Compound, System, Functional, Remark, Adsorption energy (negative if bound) [eV]
"HNMe2 adsorbed on hydroxylated tetragonal SrTiO3(001), SrO-ended, with 3.3 OH that bridge two Sr and 3.3 lattice OH per nm²", molecularly adsorbed at 0.83 per nm², r²SCAN+rVV10, "not checked against measurements; the real surface's reconstruction is left out; the surface is metastable, as it has a lower form", -0.90